Calculated properties

SnSi2Ge3 (space group No. 8), C-for-Ge substitution (next to 2 Si and 2 Sn), doped at 1 in 15, biaxially strained by +2.4% in the (001) plane
functional: PBEsol
remark: doubtful: it includes the strain energy of another functional's geometry
substitution energy: 1.95 eV

Sn3S5Se (space group No. 156), As-for-S substitution (site 1 of 5), 1/20 substitution
functional: PET-OMat-S+D3(BJ) (machine-learned potential)
substitution energy: 1.75 eV